Simulation summary

1. MnRh in Pm-3m: r2SCAN energy required to release solid manganese 0.81 eV per Mn atom